Simulation summary

1. calcium chromium fluoride (CaCrF5) (space group C2/c, #15): r2SCAN+U ω_max(Γ) without LO-TO splitting 623 cm^-1, fraction of the total IR intensity in the strongest line 30 %, IIR of the most intense line 715 km/mol per formula unit, volume-normalised total infrared band strength 24.07 km/mol per Å³, frequency of the most intense IR-active mode 567 cm^-1
2. CsCl-type ScRh: r2SCAN resistivity ρ at 300 K 4 micro-ohm cm
3. PrGaO3 (space group Pnma), (120) surface: r2SCAN surface formation energy 1.4 J/m²
4. titanium tin oxide (Ti3Sn7O20) (space group Cmmm, #65): r2SCAN electronic contribution to the dielectric constant from r2SCAN 4.77
5. intermetallic WPd12 (space group Im-3, #204): Meep, on r2SCAN WGP ER (λ = 248 nm) 20.9 dB, transmittance of the wire-grid polariser at a wavelength of 248 nm 46 %
6. intermetallic Hf2NiGa3 (space group Cm, #8): r2SCAN net magnetic moment μ 0.0 Bohr magnetons per atom
7. TlHClF (121) surface (space group Ima2, #46): r2SCAN+rVV10 surface formation energy 0.3 J/m²
8. zirconium iron silicide (Zr3Fe4Si4) (space group Immm, #71): r2SCAN shear modulus 96 GPa, Young modulus 238 GPa